First-principles data

Si dangling bond back-bonded to three Si atoms near the HfSiO4/Si(001) interface, 0.6 Å into the Si from interface 1, the upper (001) face of Si against HfSiO4, total charge 0, reaction: Si• + HF → Si-F + H by r2SCAN+rVV10 (remark: one path at one site in one model; not checked against measurements) → ΔE of reaction, isolated reactants to isolated products 0.34 eV
dangling bond on a Ga atom back-bonded to two As and one O, near the interface between Al2O3 and In0.5Ga0.5As(001) terminated by cations, 0.5 Å into the In0.5Ga0.5As from interface 1, the upper cation-terminated (001) face of In0.5Ga0.5As against Al2O3, total charge 0, reaction: Ga-H + HCl → Ga-Cl + H2 by RPBE (remark: one path at one site in one model; not checked against measurements) → ΔE of reaction, isolated reactants to isolated products -0.61 eV
near-interface Ga dangling bond with three As back-bonds at HfO2/GaAs(110), 1.0 Å into the GaAs from interface 2, the lower (110) face of GaAs against HfO2, total charge 0, reaction: Ga• + HCl → Ga-Cl + H by HISS (remark: one path at one site in one model; an end point may not be fully relaxed; not checked against measurements) → ΔE of reaction, isolated reactants to isolated products 0.75 eV
SiO2 on Si0.5Ge0.5(001) strained to Si, Si dangling bond (backed by two Si and one Ge, a centre of the Pb family) near the interface, 0.9 Å into the Si0.5Ge0.5 from interface 1, total charge 0, reaction: Si• + HCl → Si-Cl + H by r²SCAN (remark: one path at one site in one model; not checked against measurements) → ΔE of reaction, isolated reactants to isolated products 0.65 eV